Calculated properties

Formula; Space group; Case; Functional; Remark; Energy of the highest-frequency phonon mode [meV]
Ti4Ge3Si; P21/m; -; r2SCAN; -; 51
YAgSn; P63mc, No. 186; -; PBEsol+SOC; -; 23
Ba3Mg3In8; Immm, No. 71; -; r2SCAN; -; 26
Au2Bi; Fd-3m; -; r2SCAN; -; 22
ordered Hf0.5Ti0.5N; I41/amd, No. 141; -; PBEsol+SOC; -; 79
2H-molybdenum ditelluride; -; p-type conduction; PBEsol on HSE06 bands+SOC; -; 36
hexagonal InGaO3; -; electrons in the conduction band; PBEsol on HSE06 bands; -; 82
AuCu3-type ScIn3; -; -; r2SCAN; -; 24
Ca2PdPt2; Immm, No. 71; -; PBEsol+SOC; -; 30
HfTa3C4; Pm-3m, No. 221; -; r2SCAN; -; 92
VWMo; I4mm, No. 107; -; PBEsol+SOC; -; 39
barium hexaselenohypodiphosphate (Ba2P2Se6); P21/c, No. 14; electrons in the conduction band; PBEsol on HSE06 bands; "The mobility isn't shown to be converged with the carriers' mesh of wavevectors; The power factor isn't converged with the carriers' mesh of wavevectors"; 59